Simulation summary

| compound | system | theory | result |
|---|---|---|---|
| sapphire (Al$_2$O$_3$) | chlorine incorporated on the oxygen sublattice neighboring calcium incorporated on the aluminum sublattice (ClO–CaAl), charge +1, spin 1/2, about C1 symmetry, nucleus: Cl with 3 Al at 2.13 to 2.24 Å and 1 Ca at 2.51 Å, part of the defect, 6.03 Å from the atom with the most spin | DD-PBE0 on HSE06 geometries | ³⁵Cl nuclear quadrupole coupling constant e²qQ/h 16.3 MHz; N↑ − N↓ in the atom's Voronoi cell 0.002 electrons |
| m-ZrO$_2$ | chlorine incorporated on the oxygen sublattice neighboring aluminum incorporated on the zirconium sublattice (ClO–AlZr), charge -1, spin 1/2, on the O site with 3 Zr at a mean 2.09 Å, about C1 symmetry, nucleus: Cl with 1 Al at 2.33 Å and 2 Zr at 2.52 to 2.53 Å, part of the defect, 2.52 Å from the atom with the most spin | DD-PBE0 on HSE06 geometries | ³⁵Cl nuclear quadrupole coupling constant e²qQ/h -15.4 MHz; N↑ − N↓ in the atom's Voronoi cell 0.010 electrons |
| 4H-SiC | nitrogen interstitial defect neighboring chlorine incorporated on the carbon sublattice ($\mathrm{N_{i}}$–$\mathrm{Cl_{C}}$), 4H polytype, charge -1, spin 1/2, on the hexagonal site of C, about Cs symmetry, nucleus: Cl with 3 Si at 1.94 to 2.41 Å and 1 N at 2.16 Å, part of the defect, 1.94 Å from the atom with the most spin | HSE06 | ³⁵Cl nuclear quadrupole coupling constant e²qQ/h -12.6 MHz; EFG asymmetry parameter η 0.87; N↑ − N↓ in the atom's Voronoi cell 0.013 electrons; l = 0 projected spin population in the atom's PAW sphere 0.003 electrons; p-orbital spin population in the atom's PAW sphere 0.010 electrons |